DFT results

Ba4Te3 (R-3m); r²SCAN+rVV10; volume 48.2 A^3/atom
Pd3Fe (P4/mmm); r2SCAN; volume 14.3 A^3/atom
Bi2AgTe4 (R-3m); LDA; volume 29.3 A^3/atom
PbZn6Pd7F42 (R-3); r²SCAN0; volume 12.3 A^3/atom
V7BiSr8Rb8O32 (P1); r2SCAN; volume 16.3 A^3/atom
TaMnFeSi (F-43m); r2SCAN; volume 12.2 A^3/atom
RbGeI2Cl (Cm); r²SCAN+rVV10; volume 37.1 A^3/atom
CuNiFeBaGe2 (P-6m2); r2SCAN; volume 18.7 A^3/atom
Pt3GeO8 (C2/m); r2SCAN; volume 10.4 A^3/atom
Be7Ge8SiP16 (P-4); r²SCANh; volume 17.5 A^3/atom
Ta7Ba8O24 (P-3m1); r2SCAN; volume 14.1 A^3/atom
In6AgTl3Li2Se12 (Cm); r²SCAN+rVV10; volume 25.3 A^3/atom